Simulation summary

intragranular diffusion of F in bulk Rh
functional: r2SCAN+rVV10
remark: the same calculation in r2SCAN missed its lab check
Q (formation + migration): 2.50 eV